Calculated properties

| formula | symmetry | case | method | volume per atom [Å³/atom] |
|---|---|---|---|---|
| La2Al3Ge | Pmm2, No. 25 | - | SevenNet-0 (machine-learned potential) | 24.4 |
| Sr4SnTe5 | I4/mmm, No. 139 | - | r²SCAN | 36.8 |
| MgNi | P4/mmm, No. 123 | - | SCAN | 13.4 |
| SrGa | C2/m, No. 12 | - | r2SCAN+SOC | 34.2 |
| Y2Pt2Te | P-6m2, No. 187 | - | r2SCAN+rVV10 | 25.4 |
| Cs2AgYCl6 | Fm-3m | - | PET-OMat-S (machine-learned potential) | 31.9 |
| YLuNi2Sb2 | P-4m2, No. 115 | 1 + 1 superlattice | GGA-PBEsol | 20.1 |
| YZr4O9 | P1, No. 1 | at 7.5 GPa | PET-OMat-S (machine-learned potential) | 12.0 |
| HfMoN2 | P312, No. 149 | - | PET-OMat-S (machine-learned potential) | 11.0 |
| Rh3Sn | I4/mmm, No. 139 | -3% biaxial strain in the (100) plane | HSE06 | 14.5 |
| PtAg3 | Pm-3m | - | r²SCAN | 16.6 |
| Na2ZnGeSeS3 | Cm, No. 8 | - | PET-OMAD-S (machine-learned potential) | 21.9 |